Simulation summary

rVV10 gives Mo2 S3 Te1 (space group P3m1, No. 156) (+1% uniaxial strain along [11-20]) a mean transverse strain ε_trans of -0.215 %.
DFT (PBE) gives hcp Zr (+2% uniaxial strain along [11-20]) a mean transverse strain ε_trans of -0.644 %.
DFT (PBEsol) predicts that C3 Ge1 Si4 (space group P63mc, No. 186) (-3% uniaxial strain along [0001]) has a mean transverse strain ε_trans of 0.414 %.
DFT (PBE) gives Mg3 S1 Se2 (space group P3m1, No. 156) (-1% uniaxial strain along [11-20]) a mean transverse strain ε_trans of 0.329 %.